Calculated properties

unmodified nickel (111), ordered monolayer of the thiol C6H6S (R-SH → RS* + ½ H2, R = phenyl), 4.81 molecules per nm², 2 per cell by rev-vdW-DF2 (remark: not checked against measurements; uncertain by about 0.2 μB) → coating-induced spin moment change of the ferromagnetic slab -0.4 μB per molecule